| Formula | Space group | System | Functional | Remark | Result |
|---|---|---|---|---|---|
| Al4SbPAs2 | Pm, #6 | -2% (001) biaxial strain | DFT (PBEsol) | - | cell length a 6.899 Å; unit-cell parameter b 3.982 Å; lattice parameter c 7.104 Å; ρ_calc 3.692 g cm⁻³; average nearest-neighbor distance 2.429 Å; shortest Sb–X distance (X in the first shell) 2.562 Å |
| LuAlN2 | P4/mmm, #123 | keeping the ScAlN2 lattice | DFT (PBEsol) | - | average nearest-neighbor distance 2.147 Å; average Lu-site bond length (6 nearest neighbors) 2.151 Å |
| LiRh | P-6m2, #187 | -2% (0001) biaxial strain | r2SCAN meta-GGA | doubtful | DOS within ~0.2 eV of E_F 0.668 states/eV per atom |
| alpha-Sr2VO4 | I4/mmm, #139 | - | DFT (PBE) | - | net spin moment 0.12 μB/atom |